With rev-vdW-DF2//r²SCAN+rVV10, we obtain for the reaction OH* + PhSH → SPh* + H2O (PhSH = benzenethiol) on methyl-functionalized amorphous SiO$_{2}$ (model of SiOCH) with 2.8 Si-CH$_{3}$/nm² and 1.4 OH/nm² (1.45 nm² surface unit cell) (remark: not checked against measurements; one patch of a glass that a learned potential made; the slab may have a lower form) a final-state energy with products adsorbed, relative to reactants at infinite separation of 0.15 eV, a net reaction energy with reactants and products at infinite separation of 0.48 eV, a ΔE$_{rxn}$ (separated reactants → separated products, surface annealed) of 0.27 eV and a byproduct desorption energy, E$_{des}$ of 0.32 eV. With RPBE//rev-vdW-DF2, we obtain for the MoI$_{4}$* + SiH$_{3}$* → MoI$_{3}$* + SiH$_{3}$I* step on the (110) surface of Mo$_{3}$Si with Si termination (remark: this method puts whole depositions too far uphill) a ΔE of reaction with adsorbates at infinite separation of -0.68 eV. Calculations on the reaction Si-Si + H2O → Si-OH + H-Si of one molecule with one Si-Si bond in hydrogenated amorphous SiC with 42 atomic percent hydrogen (simulated as Si$_{40}$C$_{44}$H$_{60}$) (at one 2.39 Å bond picked for a low transition state, with the attacked Si bonded to 2 C and 2 Si, and the leaving Si to 1 H, 2 C and 1 Si at angles of 98°, 116° and 116° to the bond) with PBE0-D3(BJ) on r²SCAN+rVV10 geometries (remark: the same calculation in r2SCAN+rVV10 missed its lab check on reaction energies; the glass is a bond-switching model) yield a ΔE$_{r}$ with respect to the isolated gas molecule and the empty glass host (exothermic if < 0) of -0.62 eV. With r²SCAN+rVV10//rev-vdW-DF2, we obtain for NH* + O* → OH* + N* on an Si-terminated TaSi$_{2}$(10$\bar{1}$2) slab (remark: not checked against measurements; the surface itself rearranges) a ΔE of reaction with adsorbates at infinite separation of 0.93 eV. Calculations on the reaction Zn(C2H5)(acac)* → Zn(acac)* + C2H5* on Ni(111) (acac: acetylacetonate) with r²SCAN+rVV10//rev-vdW-DF2 (remark: this method puts whole depositions too far uphill) yield a ΔE of reaction with adsorbates at infinite separation of -0.09 eV. With rev-vdW-DF2, we obtain for the reaction CH2NH* → CH2N* + H* on Si-terminated PtSi(011) (axes b < a < c) (remark: not checked against measurements) a ΔE of reaction with adsorbates at infinite separation of 0.24 eV. With rev-vdW-DF2, we obtain for the reaction Ti(CH3CH(CH3)OH)(CH3CH(CH3)O)(NH2)* → Ti(CH3CH(CH3)O)(NH2)* + CH3CH(CH3)OH* on N/Ti-terminated TiN(100) (remark: this method puts whole depositions too far uphill) a ΔE of reaction with adsorbates at infinite separation of 0.06 eV. With optB88-vdW//r²SCAN+rVV10, we obtain for the reaction BuPO3H2 → O2P(OH)Bu* + H* (by O-H scission; BuPO3H2 = butylphosphonic acid) on amorphous HfO$_{2}$ with 6.7 OH per 100 Å² of surface (1.19 nm² surface unit cell) (remark: not checked against measurements; one patch of a glass that a learned potential made) a final-state energy with products adsorbed, relative to reactants at infinite separation of -2.25 eV. Calculations on NH$_{2}$NH* → NH$_{2}$* + NH* on Ru(10$\bar{1}$1) with optB88-vdW//rev-vdW-DF2 (remark: not checked against measurements) yield a ΔE of reaction with adsorbates at infinite separation of -1.85 eV. With r²SCAN+rVV10//rev-vdW-DF2, we obtain for CCHCC* → CHC* + C2* on Al/Ir-terminated IrAl(110) (remark: not checked against measurements) a ΔE of reaction with adsorbates at infinite separation of -0.38 eV. With r²SCAN+rVV10//rev-vdW-DF2, we obtain for the surface dissociation step CH$_{3}$N(CH$_{2}$)CH$_{2}$CH$_{2}$N(CH$_{3}$)CH$_{3}$* + * → CH$_{3}$N(CH)CH$_{2}$CH$_{2}$N(CH$_{3}$)CH$_{3}$* + H* on Al/Ni-terminated NiAl(110) (remark: not checked against measurements) a ΔE of reaction with adsorbates at infinite separation of 0.08 eV. Calculations on the reaction AsH3(g) → AsH2* + H* (dissociative adsorption) at neighbouring atoms of two dimers in one row (bare Si and bare Si) on clean Si(001)-(2×1) (surface cell area 2.36 nm²) with RPBE//r²SCAN+rVV10 (remark: not checked against measurements; a state with two lone dangling bonds may have a lower, spin-polarized form) yield a reaction energy ΔE, separated reactants → product of -1.58 eV. With optB88-vdW//rev-vdW-DF2, we obtain for the surface reaction AlI(ads) + H(ads) → Al(ads) + HI(ads) on Cu(111) (remark: this method puts whole depositions too far uphill) a ΔE of reaction with adsorbates at infinite separation of 1.80 eV. Calculations on the reaction CH2CH* → CH2C* + H* on Mo(111) with rev-vdW-DF2 (remark: not checked against measurements) yield a ΔE of reaction with adsorbates at infinite separation of -0.47 eV. Calculations on the elementary step Si$_{3}$H$_{8}$(ads) + I(ads) → SiH$_{3}$SiH$_{2}$SiH$_{2}$(ads) + HI(ads) on tetragonal MoSi$_{2}$(112) with Si termination with optB88-vdW//rev-vdW-DF2 (remark: not checked against measurements) yield a ΔE of reaction with adsorbates at infinite separation of 0.67 eV. With RPBE//rev-vdW-DF2, we obtain for the RhSi(011) surface process Si$_{2}$H$_{6}$* + F* → SiH$_{3}$SiH$_{2}$* + HF* (terminating layer Si, MnP-type crystal, axis order b < a < c) (remark: not checked against measurements; an adsorbate has partly split) a ΔE of reaction with adsorbates at infinite separation of 0.42 eV.